{"formula": "YGaAl3N5", "sg": "Imm2, #44", "xc": "r2SCAN meta-GGA", "lowest optical-branch frequency at the BZ center (negative for an imaginary mode) [cm-1]": 89.83, "one-third of the trace of the high-frequency dielectric tensor": 5.167, "zero-frequency electronic refractive index (directional average)": 2.273}
{"formula": "SrMgAg2In2", "sg": "P-3m1, #164", "case": "[1-100]–[0001] shear strain: +4.5%", "xc": "HSE06 hybrid DFT", "lowest optical-branch frequency at the BZ center (negative for an imaginary mode) [cm-1]": 45.88}
{"formula": "TiNbRh2Pt2Zn2", "sg": "C222, #21", "xc": "DFT (PBEsol)", "lowest optical-branch frequency at the BZ center (negative for an imaginary mode) [cm-1]": 89.77}
{"formula": "B11 TiCu", "case": "(110) in-plane biaxial strain of -1.5%", "xc": "DFT (PBEsol)", "lowest optical-branch frequency at the BZ center (negative for an imaginary mode) [cm-1]": 177.1}
{"formula": "MoRuHg", "sg": "I4mm, #107", "xc": "PET-OMAD-S (machine-learned potential)", "lowest optical-branch frequency at the BZ center (negative for an imaginary mode) [cm-1]": 91.12}
{"formula": "Mg3NCl2I", "sg": "Pm", "xc": "DFT (PBEsol)", "lowest optical-branch frequency at the BZ center (negative for an imaginary mode) [cm-1]": 53.60}
{"formula": "SnTe", "sg": "Pnma, #62", "xc": "rVV10", "lowest optical-branch frequency at the BZ center (negative for an imaginary mode) [cm-1]": 14.06}
{"formula": "Ir2PdGa3", "sg": "P4/mmm", "xc": "HSE06 hybrid DFT", "lowest optical-branch frequency at the BZ center (negative for an imaginary mode) [cm-1]": 48.55}
{"formula": "Ga2Al2P3Sb", "sg": "C2, #5", "case": "P = 6 GPa", "xc": "HSE06 hybrid DFT", "lowest optical-branch frequency at the BZ center (negative for an imaginary mode) [cm-1]": 88.17}
{"formula": "Li3NbO4", "sg": "I4/mmm, #139", "case": "P = 3 GPa", "xc": "DFT (PBEsol)", "lowest optical-branch frequency at the BZ center (negative for an imaginary mode) [cm-1]": -68.84}
{"formula": "CrSn2", "sg": "P6222", "xc": "DFT (PBEsol)", "remark": "not the ground state", "lowest optical-branch frequency at the BZ center (negative for an imaginary mode) [cm-1]": 43.55}
{"formula": "Al4P3As", "sg": "R-3m, #166", "xc": "r2SCAN meta-GGA", "lowest optical-branch frequency at the BZ center (negative for an imaginary mode) [cm-1]": 86.08}